Within HSE06, oxygen vacancy (V_O) close to the interface between amorphous La2O3 and amorphous HfO2 (2.3 Å into the amorphous La2O3 from interface 1, at a site bonded to 4 La, Fermi level at the VBM of amorphous La2O3, against O2 molecules) (remark: one site in one model; includes a wider rearrangement of the stack; not checked against measurements) is found to have a formation energy (charge +1) of 2.16 eV. Within r2SCAN+rVV10 on rev-vdW-DF2 geometries, an ordered monolayer of the aminosilane C8H21NSi (O-H* + R-SiMe2(NMe2) → O-SiMe2R* + HNMe2, R = butyl) on 4H-SiC(0001) with one OH on every top-layer Si atom (remark: this kind of calculation missed its lab check; on the hexagonally stacked one of this polytype's two terraces; at one density or more, the reference surface relaxed to a lower form) is found to have a packing density with the lowest energy per molecule (out of 2.04, 2.44 and 3.05) of 2.04 molecules/nm². Within HSE06, Al on Y's site next to interstitial H in cubic Y2O3 in Ia-3 (charge +2, spin 1/2, on the Y site with 6 O at a mean 2.28 Å, about C1 symmetry, nucleus: Al with 4 O at 1.80 to 1.82 Å, part of the defect, 3.09 Å from the atom with the most spin) (remark: the isotropic part lacks core polarization) is found to have an isotropic ²⁷Al hyperfine coupling a of -3.96 MHz and an axial ²⁷Al hyperfine coupling b (A∥ = a + 2b) of 0.40 MHz. Within HSE06, Mo_Sn in rutile tin(IV) oxide (net spin 1 μB at charge +1 and 2 μB at charge 0) is found to have a transition level above valence band (+1/0) of 2.67 eV and a transition level below conduction band (+1/0) of 0.19 eV. The reaction O-Zr(NMe2)3* + H2O → O-Zr(NMe2)2(OH)* + HNMe2 (co-reactant's ligand exchange; following O-H* + Zr(NMe2)4 → O-Zr(NMe2)3* + HNMe2; the grafted Zr is bonded to two O of the surface) on hydroxylated HfO2 (monoclinic) (-111), 2.3 terminal + 2.3 bridging OH/nm^2 (1.31 nm² cell) was studied in r2SCAN+rVV10, where its length of the new Zr-O bond in the product equals 1.96 Å. Within HISS, interstitial O near the SiO2/GaN interfaces on both polar faces (0.2 Å into the GaN from interface 1, the Ga face, (0001), of GaN against SiO2, bonded to 4 Ga at charge +2, bonded to 3 Ga at charge -2) (remark: one site in one model; not converged with the cell's size; its depth differs with its charge; the same calculation in HSE06 missed its lab check) is found to have a transition level above valence band of GaN (0/-1) of 2.78 eV and a transition level above valence band of GaN (-1/-2) of 3.23 eV. Pd_Cd in sphalerite-type cadmium(II) telluride (net spin 3 μB at charge +1 and 2 μB at charge 0) was studied in HSE06 + one-dimensional multiphonon theory (remark: near or past the s-wave limit, so it only shows fast capture; such values missed their lab check badly, and real capture can be far faster), where its direct multiphonon capture cross-section at 300 K (hole capture at charge 0) equals 3.9e-14 cm², its direct multiphonon capture cross-section at 150 K (hole capture at charge 0) equals 7.3e-14 cm², its direct multiphonon capture cross-section at 450 K (hole capture at charge 0) equals 2.7e-14 cm², its direct multiphonon capture coefficient at 300 K (hole capture at charge 0) equals 5.1e-07 cm³/s and its activation energy of the capture cross-section near 300 K (hole capture at charge 0) equals -0.02 eV. Within HSE06+rVV10 on r2SCAN+rVV10 geometries, one Ga atom on free-standing monolayer 1H-MoTe2 with one Te vacancy in the upper face (remark: the same calculation in r2SCAN+rVV10 missed its lab check) is found to have a binding energy (at its deepest site, against the free atom, positive if bound) of 3.91 eV, an energy relative to the free atom (at the transition state for passing through) of -0.22 eV, an energy relative to an adatom on the pristine sheet (at its deepest site) of -2.27 eV and an energy relative to an adatom on the pristine sheet (at the transition state for passing through) of 1.42 eV. An added O atom (bonded to 1 Ga at 1.90 Å, 1 Zn at 2.04 Å and 2 In at 2.25 to 2.29 Å; 6.5 Å into the amorphous InGa3Zn2O8 from the interface) at interstitial O (charge -2; 6.5 Å into the amorphous InGa3Zn2O8 from the interface) in a stack of non-crystalline Al2O3 layer over a non-crystalline InGa3Zn2O8 underlayer was studied in HSE06 (remark: one small model of the interface; includes a wider rearrangement of the stack; atoms move off their sites), where its intrinsic-atomic-orbital (IAO) charge of O (ground state) equals -0.91 e. Te_O in alpha-aluminum(III) oxide in R-3c (net spin 1 μB at charge +1 and 0 μB at charge 0) was studied in r²SCAN (remark: this method missed its lab check), where its transition level above valence band (+1/0) equals 3.00 eV and its transition level below conduction band (+1/0) equals 4.15 eV. Within HSE06, Ni_Ti in rutile titanium(IV) oxide (charge +2, spin 1, about Cs symmetry, nucleus: Ni with 6 O at 1.85 to 1.87 Å, part of the defect, 1.86 Å from the atom with the most spin) (remark: not checked against measurements; a lower, rearranged state exists; the ground state is unsure; the sign means little, as η is near 1) is found to have a quadrupole coupling eQVzz/h of ⁶¹Ni of -3.23 MHz and a field-gradient asymmetry η of 0.92. Within harmonic transition-state theory on r2SCAN+rVV10//rev-vdW-DF2, SiHCl3* → SiHCl2* + Cl* over Si-terminated tetragonal WSi2(112) in the presence of 9.6 CO per nm² (1.24 nm² cell) (remark: the same calculation in rev-vdW-DF2 missed its lab check on clean surfaces' barriers; the surface itself rearranges; the layer rearranges into a lower form than its reference; the layer has a lower arrangement that the search missed; counts from the reactant's rearranged layer; the top may be too high, as its layer is in a higher form than the reactant's; the search may have missed a lower arrangement of the layer; may include a further rebuilding of the surface; the layer is metastable) is found to have a log10 of the forward rate constant in s⁻¹ (200 °C) of -1.5, a log10 of the forward rate constant in s⁻¹ (300 °C) of 0.9 and a log10 of the forward rate constant in s⁻¹ (400 °C) of 2.5. the reaction Ru(PhEt)(chd)* → Ru(cyclo[C(CHCH3)CHCHCHCHCH])(chd)* + H* on Ru(0001) precovered with 7.5 CO per nm² (1.59 nm² cell, PhEt: ethylbenzene, chd: 1,3-cyclohexadiene) was studied in optB88-vdW//rev-vdW-DF2 (remark: the same calculation in rev-vdW-DF2 missed its lab check on clean surfaces' barriers; the barrier may be too high, as the path starts above the reactants' lowest state; any barrier to entering the layer is left out), where its energy of the transition state relative to the gas-phase reactant equals -1.09 eV. Within LC-ωPBE-D3(BJ)/SMD//B3LYP-D4, the aqueous cleavage of the B-O bond of [BF3-OSiH3]⁻ (a cluster model of borosilicate glass) by acid hydrolysis with H3O⁺ (3 further explicit waters, etchant at 1 mol/L, direct path with no adduct) (remark: this method missed its lab check; the change with temperature is unreliable) is found to have a log10 of the Eyring rate per bond in s⁻¹ (80 °C, 1 mol/L of etchant) of -5.7 and a log10 of the Eyring rate per bond in s⁻¹ (160 °C, 1 mol/L of etchant) of -3.6. The reaction Ge-Se + HCl → Ge-Cl + H-Se of one molecule with one Ge-Se bond in non-crystalline GeSe (at one 2.48 Å bond picked for a low product, with the attacked Ge bonded to 2 Se and 2 Ge, and the leaving Se to 2 Ge at an angle of 86° to the bond, in the product) was studied in r2SCAN+rVV10 (remark: a learned potential made the glass; other bonds change too; the molecule splits at another bond first), where its Bader charge of the attacked Ge equals 0.60 e, its Bader charge of the leaving Se equals -0.12 e, its Bader charge of the molecule's Cl equals -0.58 e and its Bader charge of the transferred H equals -0.07 e. An H atom (neighbours Zn at 1.65 Å (which has 3 O), Ga at 1.69 Å (4 O); nearest O at 2.44 and 2.52 Å) at interstitial H (charge -1; as H on metal; nearest metals Zn at 1.7 Å, Ga at 1.7 Å, Ga at 2.8 Å, Ga at 3.0 Å and Ga at 3.4 Å) in amorphous gallium-zinc oxide (2:1 Ga:Zn) was studied in r²SCAN (remark: such values missed their lab check, which had only other elements; a learned potential made the glass; usually not the lowest form at this charge), where its quadrupole coupling C_Q of ²H equals 0.061 MHz and its field-gradient asymmetry η equals 0.47. An O atom (neighbours Zn at 2.02 Å (which has 4 O), Zn at 2.03 Å (4 O), In at 2.10 Å (5 O), In at 2.23 Å (5 O)) in amorphous In-Zn oxide (In:Zn = 1:5) (defect-free, quenched sample 4, 1 eV broadening, energy scale calibrated to ZnO's measured peak) was studied in r2SCAN with a full core hole (remark: not checked against measurements; a learned potential made the glass), where its peak cross-section of the O K-edge absorption (1st of 4 peaks) equals 0.99 Mb, its peak cross-section of the O K-edge absorption (2nd of 4 peaks) equals 0.76 Mb, its peak cross-section of the O K-edge absorption (3rd of 4 peaks) equals 0.50 Mb and its peak cross-section of the O K-edge absorption (4th of 4 peaks) equals 0.40 Mb. An In atom (neighbours O at 2.12, 2.13, 2.18, 2.19, 2.25 and 2.43 Å; nearest metal Ga at 3.33 Å; 4.85 Å from the defect) at an O vacancy holding one H (charge 0; as H on metal; the missing O was bonded to 3 Ga and 1 Zn; nearest metals Ga at 1.7 Å, Ga at 1.9 Å, Ga at 2.5 Å, Zn at 2.7 Å and Ga at 3.6 Å) in amorphous phase of In-Ga-Zn-O with 1:4:1 cation stoichiometry was studied in HSE06 on r2SCAN geometries (remark: not checked against measurements; a learned potential made the glass; it may ionize in a larger cell; this method's Ga and In couplings were 30 to 70% too small in two measured radicals; the isotropic part lacks core polarization; this form is never the stable one in HSE06), where its isotropic ¹¹⁵In hyperfine coupling equals 212 MHz, its principal ¹¹⁵In hyperfine value (smallest in size) equals 208 MHz, its principal ¹¹⁵In hyperfine value (middle in size) equals 208 MHz and its principal ¹¹⁵In hyperfine value (largest in size) equals 221 MHz. gaseous Mo(OH)2 (name: dihydroxomolybdenum) was studied in G0W0@ωB97X-D3(BJ)//ωB97X-D3(BJ) (remark: not checked against measurements), where its binding energy of occupied level 1 (counted from the highest, with levels of like energy grouped) equals 8.0 eV, its binding energy of occupied level 2 (counted from the highest, with levels of like energy grouped) equals 8.1 eV, its binding energy of occupied level 3 (counted from the highest, with levels of like energy grouped) equals 9.1 eV, its binding energy of occupied level 4 (counted from the highest, with levels of like energy grouped) equals 11.5 eV, its binding energy of occupied level 5 (counted from the highest, with levels of like energy grouped) equals 11.8 eV and its binding energy of occupied level 6 (counted from the highest, with levels of like energy grouped) equals 12.2 eV. Within PBEsol on r2SCAN+rVV10 geometries, a free-standing (101) film of 8 cation layers cut from polar orthorhombic (Pca21) Hf0.5Zr0.5O2 (polar axis c, Hf and Zr in alternate planes, 1×2 cell, with 3 × (F⁻ added on the positive face and O replaced by F on the negative face) per 74 Å² cell) (remark: not checked against measurements; includes the effect of the field from its faces' net charge; the bare film is only metastable) is found to have an energy change from the bare film (per pair of charges put on the faces, taking up HF and giving off H2O, negative if favorable) of -3.148 eV. a single Au adatom at an A step (with a square microfacet) of Ir(111) was studied in transition-state theory on PBEsol with r2SCAN+rVV10's prefactor (remark: the same calculation in r2SCAN+rVV10 missed its lab check on barriers), where its rate per path of descending the step by a hop (25 °C) equals 2.4e+10 s⁻¹. The O atom (of those within 4 Å) whose 1s level changes most at an O vacancy (charge 0) in amorphous indium-zinc oxide (1:2 In:Zn) was studied in LAK on r2SCAN geometries (remark: such values missed their lab check; a learned potential made the glass; some sites may ionize in a larger cell; some sites aren't minima in HSE06; some sites include a lasting rearrangement of the glass), where its size of the quadrupole coupling C_Q of ¹⁷O (mean over 26 sites) equals 2.72 MHz, its size of the quadrupole coupling C_Q of ¹⁷O (lowest of 26 sites) equals 1.09 MHz, its size of the quadrupole coupling C_Q of ¹⁷O (highest of 26 sites) equals 5.22 MHz, its scatter (1σ) of the size of the quadrupole coupling C_Q of ¹⁷O (over 26 sites) equals 1.18 MHz, its size of the quadrupole coupling C_Q of ¹⁷O (mean over the 8 sites where it's bonded to 2 In and 2 Zn) equals 2.47 MHz and its size of the quadrupole coupling C_Q of ¹⁷O (mean over the 3 sites where it's bonded to 1 In and 2 Zn) equals 4.12 MHz. Within r²SCAN, an In atom (bonded to 5 O; 3.76 Å from the defect) at an O vacancy (charge +2; the missing O was bonded to 2 In and 1 Ga; nearest metals Ga at 2.1 Å, In at 2.2 Å, In at 2.3 Å, In at 3.2 Å and Zn at 3.3 Å) in amorphous phase of In-Ga-Zn-O with 3:1:1 cation stoichiometry (remark: not checked against measurements; a learned potential made the glass; includes a lasting rearrangement of the glass; without the cell's charged background, about 0.2 eV higher per unit of positive charge; with the core hole its sign may differ) is found to have an initial-state In 1s binding-energy shift (relative to its element's mean in the defect-free film) of -0.28 eV and an initial-state In 1s binding-energy shift (relative to the same atom without the defect) of -0.06 eV. Within transition-state theory on PBEsol with r2SCAN+rVV10's prefactor, a single Co adatom on Ta(110) with Ga in a quarter of its top layer (remark: not checked against measurements; the added element's arrangement is assumed; the prefactor is assumed, and may be tenfold off) is found to have a rate per path of exchange with a surface atom (25 °C) of 2600 s⁻¹, a rate per path of exchange with a surface atom (100 °C) of 200000 s⁻¹, a rate per path of exchange with a surface atom (250 °C) of 2.9e+07 s⁻¹ and a rate per path of exchange with a surface atom (400 °C) of 4.6e+08 s⁻¹. the aqueous equilibrium [Hf(OH)2(H2O)6]²⁺ + C2H5NO2 ⇌ [Hf(C2H4NO2)(OH)(H2O)4]²⁺ + 3 H2O (ligand, in any protonation state: acetohydroxamate) was studied in r2SCAN-D4/SMD//B3LYP-D4 with 12 explicit outer waters (remark: not checked against measurements, and ωB97M-V/SMD's mean absolute error on binding constants is 2.5 log units), where its log10 of the equilibrium constant at 25 °C equals 8.8. The reaction Zr* + 4 F* + 4 C2H6(g) → Zr vacancy + Zr(C2H5)4(g) + 4 HF(g) at a top Zr atom (originally bonded to 6 F) on non-crystalline ZrF4 (1.39 nm² cell) was studied in ωB97M-V//r2SCAN+rVV10 (remark: r2SCAN+rVV10 missed its lab check on which materials etch; one site of one small amorphous model), where its overall reaction energy per atom removed equals 13.16 eV. An O atom (bonded to 1 In and 2 Ga; 2.82 Å from the defect) at an O vacancy with one H 4.2 Å away (charge -1; as H on metal; the missing O was bonded to 2 In and 2 Ga; the metals nearest to the vacant site are In at 1.6 Å, Zn at 1.8 Å, Ga at 1.9 Å, Ga at 3.1 Å and Ga at 3.6 Å) in amorphous phase of In-Ga-Zn-O with 2:3:1 cation stoichiometry was studied in r²SCAN (remark: not checked against measurements; a learned potential made the glass; it may ionize in a larger cell; metals trap two of the electrons, and in HSE06 such forms are almost never as stable as charge +1; without the cell's charged background, about 0.2 eV higher per unit of positive charge; with the core hole its sign may differ), where its initial-state O 1s binding-energy shift (relative to its element's mean in the defect-free film) equals 0.08 eV and its initial-state O 1s binding-energy shift (relative to the same atom without the defect) equals -0.29 eV. Within transition-state theory on r2SCAN+rVV10, the reaction Si-H + HBr → Si-Br + H2 of one molecule with one Si-H bond in Si-rich hydrogenated amorphous silicon nitride (a-SiN:H, 13 at.% H, Si52N56H16 supercell) (at one 1.49 Å bond picked as typical, with the attacked Si bonded to 2 H and 2 N, and the leaving H to 1 Si) (remark: not checked against measurements; the glass is a bond-switching model; may be several orders of magnitude too high; no tunnelling or back reaction) is found to have a log10 of the rate constant in s⁻¹ (once the molecule is beside the bond, 25 °C) of 9.2 and a log10 of the rate per bond in s⁻¹ (in equilibrium with the gas at 1 bar, 25 °C) of -17.7. the decomposition of SiH2I2* to SiH2I* + I* over silicon-terminated C54 TiSi2(111) with additional preadsorbed silicon (8.8 atoms/nm²) (1.36 nm² cell) was studied in rev-vdW-DF2 (remark: not checked against measurements), where its reaction energy (each species adsorbed separately) equals -0.65 eV. Ca/Nb co-substituted HfO2 (monoclinic, P21/c) with cation fractions of 6.25% and 12.5%, respectively (stress-free, one quasi-random Hf26Nb4Ca2O64 cell) was studied in r2SCAN+rVV10, where its mean Bader charge of Nb equals 2.87 e, its mean Bader charge of Hf equals 2.72 e, its mean Bader charge of Ca equals 1.57 e and its mean Bader charge of O equals -1.33 e. A Ga atom (bonded to 4 O at 1.81 to 1.88 Å) (the highest in coupling of 3 such) in amorphous phase of In-Ga-Zn-O with 1:3:2 cation stoichiometry (defect-free, quenched sample 6) was studied in LAK on r2SCAN geometries (remark: such values missed their lab check; a learned potential made the glass), where its quadrupole coupling C_Q of ⁷¹Ga equals 19.6 MHz. The reaction Mg-O + HF → Mg-F + H-O of one molecule with one Mg-O bond in non-crystalline MgAl2O4 (at one 2.32 Å bond picked as typical, with the attacked Mg bonded to 6 O, and the leaving O to 2 Al and 2 Mg at angles of 84°, 91° and 134° to the bond) was studied in PBE0-D3(BJ) on r2SCAN+rVV10 geometries (remark: a learned potential made the glass), where its theoretical gap of the cell at Γ (before the molecule comes) equals 5.84 eV.